Calculated properties

Q: What does DFT-r2SCAN give for the CoPt<sub>2</sub>Ni<sub>3</sub>(010) surface (Cm) (6.6 Å thick film) (remark: doubtful)?
A: The spin polarisation near the Fermi level is -60.20 %.